{"compound": "monoclinic HfO2", "space_group": "P21/c", "system": "vacancy of Hf next to a vacancy of O, charge -1, spin 1/2, on the O site with 3 Hf at a mean 2.08 Å, about C1 symmetry, nucleus: Hf with 7 O at 2.05 to 2.23 Å, 2.19 Å from the atom with the most spin", "method": "DD-PBE0 on HSE06 geometries", "remark": "this charge is never the stable one; the isotropic part lacks core polarization", "isotropic ¹⁷⁷Hf hyperfine coupling a [MHz]": -18.9, "axial ¹⁷⁷Hf hyperfine coupling b (A∥ = a + 2b) [MHz]": -0.23}
{"compound": "ZrHfO₄", "space_group": "Pc", "system": "Al_Hf, polar orthorhombic phase, Hf and Zr in alternate (001) planes, charge 0, spin 1/2, about C1 symmetry, nucleus: Hf with 7 O at 2.04 to 2.27 Å, 3.73 Å from the atom with the most spin", "method": "HSE06", "remark": "a lower, rearranged state exists; the isotropic part lacks core polarization", "isotropic ¹⁷⁷Hf hyperfine coupling a [MHz]": -3.89, "axial ¹⁷⁷Hf hyperfine coupling b (A∥ = a + 2b) [MHz]": 0.12}